{"formula": "zincblende zinc sulfide", "sg": "F4̄3m", "case": "Auᵢ center", "xc": "DFT (r2SCAN)", "remark": "this charge state isn't settled", "distance from the Au atom to its nearest neighbour, S (charge 0) [Å]": 2.27, "distance from the Au atom to its nearest neighbour, S (charge -1) [Å]": 2.28}